{"compound": "interstitial H defect in the near-interface region of a HfO2/SiO2/Si0.75Ge0.25(001) stack with the Si0.75Ge0.25 strained to match Si", "system": "1.4 Å into the amorphous SiO2 from interface 4, the lower (001) face of Si0.75Ge0.25 against SiO2, bonded to 1 Si at charge +1, bonded to 1 Si at charge -1", "method": "HISS", "remark": "one site in one model; its rebonding leaves an atom further out short of a bond; the same calculation in HSE06 missed its lab check", "transition level above valence band of Si0.75Ge0.25 (+1/0) [eV]": 0.26, "transition level above valence band of Si0.75Ge0.25 (0/-1) [eV]": 0.97}
{"compound": "a Ge vacancy near the interface of SiO2 on Si0.75Ge0.25(001) strained to Si", "system": "2.1 Å into the Si0.75Ge0.25 from interface 1, at a site bonded to 1 Ge + 3 Si", "method": "HSE06", "remark": "one site in one model; one charge is only metastable; the defect moves or rebonds away from this site; includes a wider rearrangement of the stack; its rebonding leaves an atom further out short of a bond; this method missed its lab check", "transition level above valence band of Si0.75Ge0.25 (+1/0) [eV]": -0.20, "transition level above valence band of Si0.75Ge0.25 (-1/-2) [eV]": 1.12, "transition level below conduction band of Si0.75Ge0.25 (-1/-2) [eV]": -0.21}